At the HSE06 level, substitutional gold (Au_{C}) in C (Fd-3m, No. 227) (charge -1, spin 1, about C3v symmetry, nucleus: Au with 6 C at 1.89 to 2.54 Å, part of the defect and with the most spin) (remark: transition-metal guests' couplings missed their lab check; the orbital term is left out, and may be large) shows a principal component of the ¹⁹⁷Au HFC tensor with the smallest absolute value of -46.0 MHz, a principal component of the ¹⁹⁷Au HFC tensor with the middle absolute value of -46.0 MHz, a ¹⁹⁷Au principal hyperfine coupling constant of largest magnitude of -102 MHz and a core-polarization contribution to the isotropic ¹⁹⁷Au hyperfine coupling of -18.7 MHz.